| crystal | symmetry | functional | calculated least direct gap [eV] | density [g/cm³] | energy above competing phases [meV/atom] |
|---|---|---|---|---|---|
| tetragonal Al₂BiP (aluminum bismuth phosphide) | I4̄2d | HSE06+D3 | 1.41 | 4.99 | 83 |